Simulation summary

r²SCAN gives ordered CdS$_{0.6}$Te$_{0.4}$ (R3m) (remark: doubtful: the gap is so narrow that the bands may be inverted) an electron effective mass m* of 0.10 m_0.
r²SCAN gives ScLuS$_2$BrCl (Pmm2) an electron effective mass m* of 1.53 m_0.
TM gives CaGeF$_6$ (Fm$\bar{3}$m) an electron effective mass m* of 0.67 m_0.
r²SCAN predicts that AgBSe$_2$ (C2/c) has an electron effective mass m* of 0.60 m_0.
r²SCAN gives BaBiBO4 (C2/m) an electron effective mass m* of 0.78 m_0.
r²SCAN gives Sn$_2$Zn$_2$PAs$_3$ (C2) an electron effective mass m* of 0.04 m_0.
TASK predicts that Mg$_3$ZnSeTe$_2$S (Pm) has an electron effective mass m* of 0.29 m_0.
GGA-PBEsol predicts that Ga2Al2In3P7 (Imm2) (remark: doubtful) has an electron effective mass m* of 0.12 m_0.
rVV10 gives francium scandium telluride (FrScTe$_2$) (P6$_3$/mmc) an electron effective mass m* of 0.57 m_0.
LDA predicts that lead mercury zinc telluride (Pb$_2$Hg$_2$Zn$_3$Te$_7$) (R3m) has an electron effective mass m* of 0.14 m_0.
LDA gives RbPbI3 (I4/mcm) an electron effective mass m* of 0.18 m_0.
r2SCAN+SOC gives SnSc$_2$Se$_2$S$_2$ (Cm) (remark: doubtful) an electron effective mass m* of 0.43 m_0.
GGA-PBEsol gives CaTiTeO6 (P312) an electron effective mass m* of 0.73 m_0.
BEEF-vdW gives strontium magnesium arsenide (SrMg$_2$As$_2$) (I4/mmm) an electron effective mass m* of 0.27 m_0.
HISS predicts that MgZnGe2As4 (I-4) has an electron effective mass m* of 0.10 m_0.
r2SCAN+D4 gives Cd6S5Se (Pmm2) an electron effective mass m* of 0.14 m_0.